Computed values

[r2SCAN meta-GGA] Ag6Au5Pd (#12): energy of formation = -0.08 eV/atom
[r2SCAN meta-GGA] Ag3CaSn3 (#148): energy of formation = -0.14 eV/atom